Calculations on the dication [Pt(NH3)2(H2O)2]²⁺ in water (square planar, S = 0) with ωB97M-V/SMD//B3LYP-D4 with no outer waters yield a Wiberg bond order from Pt to ammonia of 0.52 and a Wiberg bond order from Pt to water of 0.30.